First-principles data

We ran PBE+D3(BJ) on a free-standing 2D crystal of ordered In0.75Ga0.25Te and found that its electron affinity is 4.1 eV.